First-principles data

At the r2SCAN meta-GGA level, Pt₁₄VNb [#123] shows a nearest neighbours (V–Pt) of 2.73 Å, a nearest neighbours (Pt–Pt) of 2.74 Å and a nearest neighbours (Nb–Pt) of 2.75 Å.
At the r2SCAN meta-GGA level, Cu5Zn4Te3O18 [C2/c] shows a nearest neighbours (Cu–O) of 1.90 Å, a nearest neighbours (Te–O) of 1.91 Å and a nearest neighbours (Zn–O) of 1.91 Å.
According to r2SCAN meta-GGA, MgZrCo2 [P4/mmm] has a nearest neighbours (Zr–Co) of 2.69 Å and a nearest neighbours (Mg–Co) of 2.75 Å.
According to r2SCAN meta-GGA, Cu₄Th₃P₄O₂ [#139] has a nearest neighbours (Cu–P) of 2.38 Å, a nearest neighbours (Th–O) of 2.38 Å and a nearest neighbours (Th–P) of 3.06 Å.